{"formula": "gas-phase protolysis Ir(cod)Cp + HI → Ir(cod)I + CpH", "case": "cod: 1,5-cyclooctadiene", "xc": "transition-state theory with Eckart tunneling on r2SCAN-D4//ωB97X-D3(BJ)", "remark": "the same calculation in ωB97M-V missed its lab check on rates", "log10 of the rate constant in cm³ molecule⁻¹ s⁻¹ (100 °C, high-pressure limit)": -22.5, "log10 of the rate constant in cm³ molecule⁻¹ s⁻¹ (200 °C, high-pressure limit)": -20.7, "log10 of the rate constant in cm³ molecule⁻¹ s⁻¹ (300 °C, high-pressure limit)": -19.6, "log10 of the rate constant in cm³ molecule⁻¹ s⁻¹ (400 °C, high-pressure limit)": -18.7}